Computed values

## As_Si at the coincidence-site interface between C54 TiSi$_2$(001) and wz-AlN(000$\bar{1}$) terminated by N, substitution for Si, distance to interface plane 2.9 Å, 1 solute/0.79 nm², 4:9 surface cells, twisted by 0.1°, AlN strained by 2.5% and 1.9% in plane, shortest axis a and longest c
DFT-r2SCAN results
remark: not checked against measurements; an idealized interface, with no sites tried inside the AlN
segregation energy from a substitutional site in bulk TiSi2 (negative if bound): -0.13 eV